BaSrScAlPo5 in Pnma; r2SCAN+rVV10; density 6.97 g/cm³; energy above competing phases 23 meV/atom; cohesive energy 3.90 eV/atom
BaRh4Al2P2 in I4/mmm; DFT-r2SCAN; density 7.21 g/cm³; energy above competing phases 55 meV/atom; cohesive energy 5.27 eV/atom; states at Fermi level 0.35 per eV per atom
hexagonal Hf2Se in P63/mmc; r2SCAN+rVV10; density 11.68 g/cm³; energy above competing phases -40 meV/atom; cohesive energy 6.31 eV/atom; states at Fermi level 0.35 per eV per atom
tetragonal NdPt2Ge2 in P4/nmm; DFT-r2SCAN; density 11.88 g/cm³; states at Fermi level 0.52 per eV per atom
monoclinic BOF in P21/c; r2SCAN+D4; density 2.70 g/cm³
CaBeF4 in P6222; DFT-r2SCAN; density 2.43 g/cm³; energy above competing phases 41 meV/atom; cohesive energy 5.43 eV/atom
tetragonal ThHfAs in I4/mmm; DFT-r2SCAN; density 11.36 g/cm³; cohesive energy 5.96 eV/atom; states at Fermi level 0.636 per eV per atom
Hf4Hg4C3 in R-3m; DFT-r2SCAN; density 13.79 g/cm³; energy above competing phases 15 meV/atom; cohesive energy 5.22 eV/atom; states at Fermi level 0.32 per eV per atom
monoclinic SrScF5 in C2/c; DFT-r2SCAN; density 4.41 g/cm³; cohesive energy 5.72 eV/atom
rhombohedral Ti2CBi2 in R-3m; DFT-r2SCAN; density 8.50 g/cm³; energy above competing phases 2 meV/atom; cohesive energy 4.85 eV/atom; states at Fermi level 0.48 per eV per atom
rhombohedral ZrCl in R-3m; optB86b-vdW; density 4.69 g/cm³; energy above competing phases -32 meV/atom; states at Fermi level 0.27 per eV per atom
tetragonal GaAsO4 in P-421m; DFT-r2SCAN; density 6.09 g/cm³; energy above competing phases 41 meV/atom; cohesive energy 4.45 eV/atom; vs measured: GaAsO4 (hexagonal, P3121): density 4.2 g/cm³ (calculated from X-ray cell)
trigonal La2ThN3 in P-3m1; DFT-PBE; density 8.38 g/cm³; energy above competing phases -17 meV/atom; cohesive energy 6.53 eV/atom; states at Fermi level 0.21 per eV per atom
monoclinic AgSe in C2/m; r2SCAN+rVV10; density 7.30 g/cm³; energy above competing phases 38 meV/atom; cohesive energy 3.00 eV/atom; states at Fermi level 0.38 per eV per atom
W7Mo2Ge in R-3m; DFT-r2SCAN; density 16.45 g/cm³; energy above competing phases 84 meV/atom; cohesive energy 7.05 eV/atom; states at Fermi level 0.38 per eV per atom
BaLuInO4 in Pnma; r2SCAN+rVV10; density 8.10 g/cm³; energy above competing phases 4 meV/atom; cohesive energy 5.92 eV/atom